SnBaS3 (space group No. 14) by r2SCAN+rVV10 -> shear modulus G 12 GPa, Young's modulus (Y) 31 GPa
cubic VC by DFT-r2SCAN -> shear modulus G 229 GPa, Young's modulus (Y) 555 GPa [experiment: shear modulus 163 GPa (polycrystal, 298 K), Young's modulus 430 GPa (cubic)]